Crystal & Symmetry & Method & Remark & Result \\
\hline
IrPtCu$_{2}$ & R$\bar{3}$m & r2SCAN & - & mean spins with what they induce (Ir) 0.45 μB \\
SrCo$_{2}$In$_{5}$ & Immm & r2SCAN & metallic, and in good metals electrons carry most of the heat & bulk over shear modulus 1.67; longitudinal sound speed 3.78 km/s; transverse sound speed 2.18 km/s; mean sound speed 2.42 km/s; Debye temperature 255 K; minimum lattice thermal conductivity 0.56 W/(m K) \\
RbGdTe$_{4}$ & P4/nbm & r2SCAN+rVV10 & - & electron mass (in the ab plane) 0.49 m_e; electron mass (along c) 7.1 m_e \\
Fr2Se3 & Cmc21 & r2SCAN+rVV10 shifted to the HSE06 gap & - & calculated onset above band gap 0.14 eV; onset of direct absorption at 10 per μm 2.62 eV; direct absorption at 589 nm 5.3 per μm; efficiency of an ideal solar cell 0.5 μm thick by direct absorption 24.6 % \\
La5SnSi2 & I4/mcm & r2SCAN & - & electrons per atom (filled shells, Sn 5p) 3.0; band centre from the Fermi level (filled shells, Sn 5p) -1.73 eV; electrons per atom (filled shells, Si 3p) 2.8; band centre from the Fermi level (filled shells, Si 3p) -2.04 eV \\
SrFe2F6 & C2/m & r2SCAN+U & - & nearest neighbours (Fe–F) 1.97 Å; nearest neighbours (Sr–F) 2.43 Å \\
RbAg$_{2}$Hg$_{2}$F$_{7}$ & Immm & r2SCAN & - & mean electron effective mass 0.42 m_e \\
Y$_{2}$MgF$_{8}$ & C2/m & r2SCAN shifted to the HSE06 gap & - & refractive index at 589 nm (perpendicular to the ab plane) 1.47; refractive index at 589 nm (along b) 1.49; refractive index at 589 nm (along a) 1.51 \\
La$_{3}$Pd$_{7}$Cu$_{2}$ & R$\bar{3}$m & r2SCAN & - & resistivity times mean free path along worst axis 28.5 ×10⁻¹⁶ Ω m² \\
CsKGeS$_{3}$ & C2/m & r2SCAN+rVV10 shifted to the HSE06 gap & - & refractive index at long wavelengths 1.96; electronic permittivity 3.84; refractive index at 589 nm 2.02; birefringence at long wavelengths 0.111; birefringence at 589 nm 0.130; Abbe number 21 \\
Cs$_{2}$Rb$_{3}$F$_{6}$ & C2/m & r2SCAN & - & calculated whole band gap of the insulating spin 6.84 eV \\
Li$_{2}$ZrI$_{6}$ & R$\bar{3}$ & r2SCAN+rVV10 & - & electron mass (in the ab plane) 1.7 m_e; electron mass (along c) 8.9 m_e \\
C$_{16}$H$_{14}$O$_{10}$ & P$\bar{1}$ & r2SCAN+rVV10 & - & electron density of states mass 2.8 m_e; effective density of conduction states at 300 K 1.2e+20 per cm³; distance to the next conduction band 0.68 eV; hole mass 5.2 m_e; hole density of states mass 4.8 m_e; effective density of valence states at 300 K 2.6e+20 per cm³ \\
MgAuIn & F$\bar{4}$3m & r2SCAN & - & plasma frequency 7.66 eV; rms Fermi velocity 11.5 ×10⁵ m/s; resistivity times mean free path 9.97 ×10⁻¹⁶ Ω m² \\
LaScIn$_{2}$ & Fm$\bar{3}$m & r2SCAN & - & permittivity at 633 nm (ε1) -4.5; permittivity at 633 nm (ε2) 22 \\
Ta$_{2}$Zn$_{3}$Ge & P6$_{3}$/mmc & r2SCAN & - & nearest neighbours (Zn–Zn) 2.37 Å; nearest neighbours (Zn–Ge) 2.57 Å; nearest neighbours (Ta–Ge) 2.88 Å \\
NiPt$_{2}$Te$_{4}$ & C2/m & r2SCAN & - & electrons per atom (filled shells, Te 5p) 4.1; band centre from the Fermi level (filled shells, Te 5p) -4.20 eV \\
Ca$_{2}$YHfP$_{4}$ & P2/m & r2SCAN & - & volume 22.4 Å³/atom \\
Ba2UO2(PO4)2 & P-1 & r2SCAN & - & distance to the next valence band 0.04 eV \\
CaPt$_{5}$As & R$\bar{3}$ & r2SCAN & - & reflectance (450 nm) 55 %; reflectance (550 nm) 59 %; reflectance (633 nm) 59 %; reflectance (650 nm) 59 % \\
Gd$_{2}$UN$_{4}$ & Pbam & r2SCAN & - & Neel temperature 12 K; mean field temperature 18 K; Curie Weiss temperature 12 K; magnon bandwidth 2.5 meV; fastest magnon speed 0.22 km/s; slowest magnon speed 0.14 km/s \\
Y$_{3}$Ni$_{2}$Ge$_{2}$ & Immm & r2SCAN & - & colour CIELAB (L*) 75; colour CIELAB (a*) 4; colour CIELAB (b*) 10; colour CIELAB (C*) 11 \\
MgAl$_{5}$ & P$\bar{6}$m2 & r2SCAN & - & states at the Fermi level per eV per atom of its element (Al 3p) 0.24 \\
C$_{15}$H$_{15}$F$_{2}$NO$_{3}$ & P$\bar{1}$ & r2SCAN+rVV10 shifted to the HSE06 gap & - & refractive index at long wavelengths 1.70; electronic permittivity 2.90; refractive index at 589 nm 1.74; birefringence at long wavelengths 0.342; birefringence at 589 nm 0.391; Abbe number 25 \\